DFT results

RPBE predicts that ZnTe in F-43m (tensile loading in the [111] direction, uniaxial stress state) has a true stress σ at a tensile strain of 12.5% of 5.06 GPa and a true stress σ at a tensile strain of 15% of 4.34 GPa.